We ran LC-ωPBE-D3(BJ)/SMD//B3LYP-D4 on aqueous Ge–Ge hydrolysis of the germanium model cluster GeH₂F–GeH₃ (3 further explicit waters, in pure water, associative path) (remark: this method missed its lab check; the change with temperature is unreliable; ωB97M-V's barriers for Ge and SiGe are far above those from measured etch rates) and found that its log10 of the Eyring rate per bond in s⁻¹ (80 °C, in pure water) is -12.4 and its log10 of the Eyring rate per bond in s⁻¹ (160 °C, in pure water) is -9.2.
When an O vacancy holding one H in amorphous In-Ga-Zn oxide (In:Ga:Zn = 10:1:1) is calculated with DD-PBE0 (remark: a learned potential made the glass; not checked against measurements), the standard deviation over sites of the reaction energy per H of filling the vacancy from H2 gas (charge 0 when empty and +1 when filled, Fermi level at the conduction band minimum) is 0.35 eV and the standard deviation over sites of the reaction energy per H of filling the vacancy from H2 gas (charge +2 when empty and +1 when filled, Fermi level at the conduction band minimum) is 0.35 eV.
When Ni(CH₂CCH₂)(a) → Ni(a) + CH₂CCH₂(a) on the NiSi₂(111) surface terminated by Si is calculated with harmonic transition-state theory on r²SCAN+rVV10//rev-vdW-DF2 (remark: the same calculation in rev-vdW-DF2 missed its lab check on barriers; the saddle has no imaginary mode on a rigid slab), the log10 of the forward rate constant in s⁻¹ (200 °C) is 9.5, the log10 of the forward rate constant in s⁻¹ (300 °C) is 10.1, the log10 of the forward rate constant in s⁻¹ (400 °C) is 10.5 and the log10 of the backward rate constant in s⁻¹ (300 °C, per site at unit coverages) is 6.8.
We ran r²SCAN+rVV10 on wz-GaN with a cation-site Sc concentration of 45.8% (stress-free, one quasi-random Ga26Sc22N48 cell) (remark: not checked against measurements) and found that its longitudinal sound speed along c at open circuit is 6.78 km/s.
We ran scalar-relativistic CCSD(T) on the nickel–rhodium neutral-atom pair in isolation (lowest electronic state found, spin-unrestricted) (remark: unlike r2SCAN's) and found that its net number of unpaired spins (1.2 Å apart) is 3.
We ran DD-PBE0 on the O-site N dopant in amorphous InGaZnO (In/Ga/Zn = 2/1/3) (at an O site originally bonded to Ga at 1.86 Å, Zn at 1.99 Å, Zn at 2.07 Å, In at 2.24 Å) (remark: a learned potential made the glass; not checked against measurements, and a related check on crystals missed; one site in one model) and found that its transition level below conduction band (+1/-1) is 1.56 eV and its transition level above valence band (+1/-1) is 1.47 eV.
When Mo(NtBu)2(NMe2)2 adsorbed on bare Mo(110) (coverage 0.65 per nm², intact) is calculated with r²SCAN+rVV10 (remark: at best metastable, as a reacted form is lower in r2SCAN+rVV10), the deformation energy of the surface is 1.19 eV, the deformation energy of the adsorbate is 6.62 eV, the interaction energy of the deformed adsorbate and surface is -13.09 eV and the nonlocal dispersion term of the adsorption energy is -1.77 eV.
We ran ωB97M-V/SMD//B3LYP-D4 on the first transition state in the aqueous cleavage of the Si-O bond of Si(CH2SiH3)(OH)2-OSiH3 (a cluster model of a low-k film or a silane's monolayer) by acid hydrolysis with H3O⁺ (3 further explicit waters, etchant at 1 mol/L, associative path; at this point: Si-O forms and H transfer) and found that its Si-O Wiberg bond order (bond to the leaving group) is 0.46, its intrinsic atomic orbital charge on the central Si is 1.77 e, its intrinsic atomic orbital charge on the leaving O is -0.89 e and its Si-O Wiberg bond order (forming bond) is 0.33.
We ran HSE on a single Cl-for-O substitution in a low-density model of amorphous InGaZnO₄ at 5.53 g/cm³ (at an O site originally bonded to Ga at 1.87 Å, In at 2.11 Å, In at 2.24 Å, In at 2.42 Å) (remark: a learned potential made the glass; not checked against measurements; one site in one model; includes a lasting rearrangement of the glass) and found that its transition level below conduction band (+1/-1) is -0.52 eV.
We ran r²SCAN on the Hᵢ–F(N) complex in wurtzite gallium nitride (charge +1, C1 symmetry) and found that its mean distance from H to 2 Ga neighbours (for the defect's H, 72-site cell, one k-point) is 1.668 Å, its mean distance from F to 2 Ga neighbours (for the defect's F, 72-site cell, one k-point) is 1.938 Å and its net spin moment is 0 μB.
We ran ωB97M-V/SMD//B3LYP-D4 on aqueous Si-O scission with OH⁻ as the etching species (SiF₃-OSi(OH)₂F cluster for SiO₂) (3 further explicit waters, etchant at 1 mol/L, associative path) (remark: this method missed its lab check) and found that its electronic energy of the fourth transition state relative to the separated reactants (Si-O breaks and 3 H transfers) is -115.2 kJ/mol and its electronic energy of the product complex relative to the separated reactants is -179.8 kJ/mol.
When Ti(NH)F adsorbed on TiN(100) exposing both N and Ti atoms is calculated with r²SCAN+rVV10//rev-vdW-DF2 (remark: the same calculation in rev-vdW-DF2 missed its lab check), the formation energy (against Ti(s), HF(g), NH3(g) and H2(g)) is -2.64 eV.
We ran rev-vdW-DF2 on the reaction CCHCHC(C)O* → CCHCHCO* + C* on Ir(211) (remark: the barrier may be far too high, as the path may not begin at the reactant's lowest pose) and found that its C-C distance in the transition state (breaking bond) is 1.90 Å, its magnitude of the transition state's imaginary frequency (rigid slab) is 340 cm-1, its net Bader charge on the adsorbate in the transition state is -0.79 e and its zero-point correction to the forward barrier is -0.04 eV.
We ran r²SCAN+rVV10 on the hydroxylated β-Ga₂O₃(010) surface (5.8 terminal OH nm⁻², 5.8 bridging OH nm⁻²) after substitution of F for 0.7 OH nm⁻² (1.37 nm² cell) and found that its highest occupied level of the slab's upper half (relative to vacuum) is -7.18 eV and its lowest unoccupied level of the slab's upper half (relative to vacuum) is -3.71 eV.
We ran transition-state theory on HSE06-D3(BJ)//r²SCAN+rVV10 on the reaction NH2* + EtOH → OEt* + NH3 (EtOH = ethanol) on AlN(0001) with three NH₂ and one NH₃ per four surface Al atoms (1.00 nm² cell, gas at 10 Pa) (remark: r2SCAN+rVV10 missed its lab check on sticking probabilities; an unconfirmed saddle; the polar slab has an unscreened field; with estimated vibrations) and found that its Arrhenius activation energy of the reaction from the adsorbed state (250 °C) is 2.85 eV, its log10 of the rate constant of the reaction from the adsorbed state in s⁻¹ (250 °C) is -14.5 and its log10 of the reaction probability per collision (250 °C) is -30.0.
We ran r²SCAN ΔSCF on r²SCAN+rVV10 geometries on an O atom (bonded to C) of intact adsorbed COS on clean (111) surface of rhodium (coverage 1.01 per nm²) (remark: not checked against measurements; at best metastable, as a reacted form is lower) and found that its core-level O 1s binding-energy shift (relative to O bonded to C in gaseous COS, after adding the adsorbate-free surface's work function) is -2.66 eV, its initial-state part of the O 1s shift (relative to O bonded to C in gaseous COS, after adding the adsorbate-free surface's work function) is 0.98 eV and its final-state (screening) part of the O 1s shift (relative to O bonded to C in gaseous COS, after adding the adsorbate-free surface's work function) is -3.64 eV.
We ran B2GP-PLYP-D3(BJ)//ωB97X-D3(BJ) on the HfCl₃⁺ + OAc + 2e⁻ channel in electron ionization of gas-phase HfCl₃(OAc) (remark: not checked against measurements) and found that its thermochemical threshold energy at 0 K is 13.50 eV.
When a Zn atom (with a share of the trapped electrons; neighbours O at 1.96, 2.07 and 2.13 Å; nearest metal Zn at 2.36 Å; 4.11 Å from the defect) at interstitial H (charge -1; as a hydroxyl; nearest metals Zn at 2.4 Å, Ga at 2.4 Å, Zn at 2.4 Å, Zn at 2.7 Å and Zn at 2.7 Å) in amorphous Ga-Zn mixed oxide with a molar Ga-to-Zn ratio of 1:2 is calculated with HSE06 ΔSCF on r²SCAN geometries (remark: not checked against measurements; a learned potential made the glass; metals trap two of the electrons, and in HSE06 such forms are almost never as stable as charge +1; without the cell's charged background, about 0.2 eV higher per unit of positive charge), the core-level Zn 2p binding-energy shift (relative to its element's mean in the defect-free film) is -0.24 eV.
We ran r²SCAN+rVV10 on Ba-substituted polar orthorhombic HfO₂ with Ba on 9.38% of cation sites and 4.69% of the O sites vacant to compensate it (stress-free, one quasi-random Hf29Ba3O61 cell) (remark: not checked against measurements; a more distorted form of the stress-free polar phase is lower) and found that its Hill bulk modulus is 175 GPa and its Hill shear modulus is 92 GPa.
When OH_Se substitutional complex in monolayer 1T-HfSe₂ without substrate is calculated with HSE (remark: a shallow level, mostly set by the cell's size; depends on the cell's size; one charge is never the lowest in HSE06 (negative U); such values missed their lab check), the transition level above valence band (+1/0) is 1.15 eV, the transition level below conduction band (+1/0) is 0.21 eV and the transition level relative to the vacuum level (+1/0) is -4.98 eV.
When Al1 Ge1 Y1 [Cmcm] (r2SCAN structure, axes a < c < b) is calculated with r²SCAN + Boltzmann transport with a constant mean free path (remark: this method missed its lab check; so anisotropic that a polycrystal's value can lie far from the mean), the apparent carrier density from the size of the mean Hall coefficient at 295 K is 1.55 ×10²² cm⁻³ and the Hall mobility at 295 K per nm of mean free path is 1.93 cm²/(V s).
When oxygen vacancy with incorporated fluorine near the interface between amorphous Al₂O₃ and the amorphous InGaZnO₄ beneath it (2.5 Å into the amorphous InGaZnO4 from interface 2) is calculated with HSE (remark: one site in one model; not checked against measurements), the binding energy (positive if bound) relative to a free F atom (Fermi level at the CBM of amorphous InGaZnO4) is 4.49 eV.
We ran transition-state theory on r²SCAN+rVV10 on the reaction [C5H5N]H* + HfCl4 → [C5H5N]HfCl3* + HCl at a full inhibitor layer of pyridine (bound by pyridine + H* → C5H6N*; 1.4 per nm²), less one molecule per cell, on amorphous TiO₂ with 4.1 OH per 100 Å² of surface (1.46 nm² cell, gas at 10 Pa) (remark: not checked against measurements; one patch of a glass that a learned potential made; with estimated vibrations) and found that its log10 of the net rate per site in s⁻¹, ignoring competing reactions (150 °C) is -21.2, its log10 of the net rate per site in s⁻¹, ignoring competing reactions (250 °C) is -14.7 and its log10 of the net rate per site in s⁻¹, ignoring competing reactions (350 °C) is -10.2.
When hexagonal close-packed zinc is calculated with rev-vdW-DF2, the highest phonon frequency, without LO-TO splitting is 212 cm-1, the zero-point energy is 0.021 eV/atom and the vibrational entropy at 298 K per mole of formula units is 42.9 J/(mol K).